DFT results

With r²SCAN+rVV10, we obtain for a shorted metal-ferroelectric-metal structure of Pca2_1 HfO2(001) with Ti-terminated TiN(111) as top and bottom electrodes (8 cation planes thick, rock-salt TiN strained to fit the film, abrupt single-domain model, polarization counted from cubic fluorite, with 1 O removed for each outermost cation at its top interface, polarized away from the top interface, at the interface that the polarization points away from) (remark: not checked against measurements) a number of contacts per unit area between film Hf and electrode Ti atoms of 28.0 per nm², a min. contact length (film Hf to electrode Ti) of 2.95 angstrom and a mean contact distance d(Hf_film–Ti_electrode) of 3.37 angstrom.
Calculations on a shorted metal-ferroelectric-metal structure of Pca2_1 Hf0.5Zr0.5O2(001) with Ti-terminated TiN(111) as top and bottom electrodes (8 cation planes thick, ordered alloy, rock-salt TiN strained to fit the film, abrupt single-domain model, polarization counted from cubic fluorite, with 1/2 O removed and 1/2 F added for each outermost cation at its top interface, polarized toward the top interface, at the interface that the polarization points toward) with r²SCAN+rVV10 (remark: not checked against measurements; the film reconstructed here) yield a number of contacts per unit area between film Hf and electrode Ti atoms of 12.6 per nm², a min. contact length (film Hf to electrode Ti) of 2.89 angstrom, a mean contact distance d(Hf_film–Ti_electrode) of 3.20 angstrom, a number of contacts per unit area between film Zr and electrode Ti atoms of 13.9 per nm², a min. contact length (film Zr to electrode Ti) of 2.96 angstrom and a mean contact distance d(Zr_film–Ti_electrode) of 3.33 angstrom.